Q: What does ωB97X-D3(BJ) give for gaseous SnEt2Cl⁺ (singlet, cation of: chlorodiethyltin)?
A: The charge on the Sn atom from Hirshfeld population analysis (HPA) is 0.81 e, the net charge on each ethyl moiety from Hirshfeld population analysis is 0.14 e and the charge on the Cl atom from Hirshfeld population analysis (HPA) is -0.08 e.

Q: What does DFT (r2SCAN) give for C on O's site next to W on Hf's site in monoclinic HfO2 in P21/c (charge 0, at a 3-fold site of O, C1 symmetry, local vibrational mode: the only one, mainly a stretch of W-C) (remark: its lab check passed, but had no case like this)?
A: The Δω_harm (¹²C→¹³C at defect C) is -41.2 cm⁻¹.

Q: What does HSE06 on r²SCAN geometries give for an O atom (neighbours Ga at 1.87 Å (which has 4 O), Zn at 2.00 Å (2 O), Zn at 2.09 Å (4 O), In at 2.23 Å (6 O); 2.92 Å from the defect) at an O vacancy (charge +1; the missing O was bonded to 1 Ga and 2 Zn; nearest metals Zn at 1.8 Å, Zn at 2.6 Å, Ga at 3.5 Å, Zn at 3.6 Å and Zn at 3.6 Å) in InGaZnO4 in the amorphous phase (remark: a learned potential made the glass; it may ionize in a larger cell; this form is never the stable one in HSE06)?
A: The atomic s spin population ρs in the PAW sphere is 0.009 electrons and the p contribution to the atom's net spin in its projector augmented-wave (PAW) sphere is 0.039 electrons.

Task: estimate the LAK on r²SCAN geometries result for P-4m2 Si3Ge with 7.5×10²⁰ In atoms/cm³ occupying 2.08% of the Si positions (ordered alloy, periodic array of neutral dopants, site beside 2 Si and 2 Ge, at the undoped r2SCAN lattice, site symmetry mm2, no spin-orbit coupling) (remark: not checked against measurements; another form is close in energy, and other methods may prefer it).
Answer: height of the valence-band maximum (VBM) above the Fermi energy 0.222 eV and conduction band edge energy measured from the Fermi level 1.018 eV